| formula | system | functional | remark | result |
|---|---|---|---|---|
| a-HfO2 (6.7 OH/nm²) | HfCl4 adsorbed on a full inhibitor layer of trimethoxy(propyl)silane (bound by Si(nPr)(OMe)3 + H* → SiC5H13O2* + CH4O; 2.5 per nm²), supercell area of 1.19 nm² | optB88-vdW//r2SCAN+rVV10 | not checked against measurements; includes a rearrangement of the surface; it binds more strongly between the inhibitors; one patch of a glass that a learned potential made | molecular adsorption energy (negative if bound) -1.16 eV |
| a-InZnO (In:Zn = 2:1) | O atom (bonded to 1 In and 3 Zn; 3.99 Å from the defect) at interstitial H (charge -1; as a hydroxyl; nearest metals In at 2.6 Å, Zn at 2.7 Å, In at 2.7 Å, In at 2.7 Å and Zn at 2.8 Å) | HSE06 on r2SCAN geometries | such values missed their lab check; a learned potential made the glass; it may ionize in a larger cell; metals trap two of the electrons, and in HSE06 such forms are almost never as stable as charge +1; the sign means little, as η is near 1 | C_Q(¹⁷O) -1.11 MHz |
| the reaction NH2* → NH* + H* on N/Ti-terminated TiN(100) | - | RPBE//rev-vdW-DF2 | - | forward activation barrier from the adsorbed reactant 1.68 eV |
| the gas-phase reaction Mo(iPr)Cl5 → MoCl5 + iPr | - | a collision-limit estimate on PBE0-D3(BJ) | not checked against measurements; at the collision or kT/h limit | log₁₀ of the upper-bound high-pressure-limit rate coefficient in s⁻¹ at 200 °C 13.0; log₁₀ of the upper-bound high-pressure-limit rate coefficient in s⁻¹ at 300 °C 13.1 |
| gaseous Mo(NMe2)⁻ | quintet, anion of: (dimethylamido)molybdenum | PBE0-D3(BJ)//ωB97X-D3(BJ) | - | relative electronic energy of the septet state (quintet = 0) 0.08 eV |
| pristine Ta(110) | Cl atom (bonded to 3 Ta of the surface; Cl-surface Ta 2.52 to 2.63 Å; one of 2 alike) of reacted AlCl3 (split into Al (on Ta) and 3 × Cl (on Ta)), 0.81 nm⁻² coverage | r2SCAN+rVV10 | other products may be lower | z − z(top heavy atom of the adsorbate-free surface) 1.9 Å |
| alpha-gallium(III) oxide | carbon-on-gallium substitution, atoms exchanged with reservoirs of the pure elements | rev-vdW-DF2 with HSE06 band edges | not checked against measurements | E_form (E_F at midgap) 3.19 eV; lowest-formation-energy charge state at midgap 1 e |
| thermal ALD, film: Mo3Si, starting surface: Mo3Si(110), Si-terminated, pulse sequence: Mo(C6H6)2, SiH4, H2 | doses: 10 Pa for 2 s then 100 Pa for 10 s then 100 Pa for 10 s, with 5 s purges | a mean-field microkinetic model on optB88-vdW//rev-vdW-DF2 (worse than guessing on published processes) | this model missed its lab check; the model has no sink for the precursor's carbon, so any that stays limits growth; self-limited growth, off the film's composition, with solid SiC favoured | net growth per cycle (GPC) of Mo at 300 °C 0.74 atoms/nm²; net growth per cycle (GPC) of Si at 300 °C 1.5 atoms/nm²; net growth per cycle (GPC) of Mo at 400 °C 1.4 atoms/nm²; net growth per cycle (GPC) of Si at 400 °C 2.8 atoms/nm² |
| interstitial H in amorphous InGaZnO4 (cooled at 270 K/ps) | 168-atom sample no. 3 | r2SCAN + transition-state theory | a learned potential made the glass; the activation energy is too high, to judge by measurements | diffusion activation energy of the defect (charge state +1, 100–400 °C) 1.53 eV; log10 of the frequency factor D_0 for diffusion in cm²/s, charge +1, 100–400 °C -1.4 |
| A-type lanthana | silicon-on-lanthanum substitution, charge +1, atom: O with 1 Si at 1.65 Å and 3 La at 2.66 to 2.81 Å, 1.6 Å from the defect | PBEsol ΔSCF on r2SCAN geometries | such values missed their lab check | O 1s binding energy shift with respect to the corresponding site in the pristine bulk 1.05 eV; O 1s core-level binding energy shift relative to the average over O sites in the perfect crystal 1.17 eV |
| reaction Ru(EtCp)2(g) + SiH4(g) → RuSi(s) + 2 cyclo[C(CHCH3)CHCHCHCH](g) + 3 H2(g) | - | CCSD(T) with measured sublimation enthalpies and rev-vdW-DF2's formation energy of the solid | - | change in enthalpy on reaction, ΔH, at 298 K 1.29 eV |
| hydrogen-containing Σ = 13 (431)[-111] symmetrical tilt boundary in body-centred cubic Mo | interstitial segregant, 3.95 atoms/nm² of boundary | LAK + Landauer transport | the same calculation in r2SCAN missed its lab check on pure metals' clean boundaries; may not be converged | change in specific resistance relative to the clean grain boundary -0.029 fΩ m²; specific resistance (resistance × area) 0.833 fΩ m²; mean probability of electron backscattering at the interface 48.6 %; area-normalised Landauer conductance, G/A 0.5837 ×10¹⁵ S/m² |
| one Nb atom on a free-standing trigonal-prismatic (1H) MoS2 monolayer with two adjacent S top-bottom pairs missing | - | RPBE on r2SCAN+rVV10 geometries | not checked against measurements; a trap on the path costs more to leave; leaving the opening costs more | through-sheet diffusion barrier from where the atom lands 2.25 eV |
| reaction VOF⁺(g) → VF⁺(g) + O(g) | - | ωB97M-V//ωB97X-D3(BJ) | not checked against measurements; unsure, as CCSD(T) disagrees | dissociation energy at 0 K 4.73 eV |
| Be-doped monoclinic Hf0.5Zr0.5O2 (P21/c) with Be on 3.12% of cation sites and charge-compensating vacancies on 1.56% of O sites | epitaxially strained to the (111) plane of the polar phase at 0% biaxial strain, in its own lowest-energy orientation, single Zr16Hf15BeO63 SQS | PBEsol | not checked against measurements; the monoclinic phase is strongly distorted | theoretical band gap (counting any defect levels) 3.95 eV |
| complex of one oxygen vacancy and 2 hydrogen atoms near the a-Al2O3/a-InGaZn4O7 interface | distance from interface 1 into the amorphous InGaZn4O7: 1.0 Å | HSE06 | one site in one model | net spin magnetic moment in charge state +1 1 μB; maximum Hirshfeld spin moment on a single atom (Ga), charge state +1 0.20 μB |